Compound	Symmetry	Functional	CIE L*	Color coordinate a*	b* value	Colour coordinate C* (CIELAB)
Ta4Nb3Mo4	C2/m, no. 12	r2SCAN meta-GGA	81	-1	2	2